Formula	Case	Method	Remark	Change in adsorbate binding energy from the clean surface (positive = weakened, negative = strengthened) [eV]
HCO adsorbed on Ru(10-15) precovered with 1.2 chd per nm²	1.69 nm² cell, chd: 1,3-cyclohexadiene	RPBE//rev-vdW-DF2	the same calculation in rev-vdW-DF2 missed its lab check on clean surfaces; the clean surface's cell may differ in width	0.45
Rh(acac)(cod) adsorbed on Rh(111) precovered with 15.9 Zn per nm²	1.57 nm² cell, acac: acetylacetonate, cod: 1,5-cyclooctadiene	rev-vdW-DF2	this method missed its lab check on clean surfaces; it binds differently on the clean surface	1.86
CH<sub>3</sub>CH(CH<sub>3</sub>)OH adsorbed on Mo(110) with a precoverage of 4.5 N(CH<sub>3</sub>)<sub>2</sub> nm⁻²	lateral cell area: 1.12 nm²	optB88-vdW//rev-vdW-DF2	the same calculation in rev-vdW-DF2 missed its lab check on clean surfaces; it binds differently on the clean surface	0.63
HCOOH on the methylcyclopentadienyl-modified Ir(211) slab (initial MeCp surface density 1.6 per nm²)	lateral cell area: 1.82 nm²	rev-vdW-DF2	this method missed its lab check on clean surfaces; the clean surface's cell may differ in width	0.03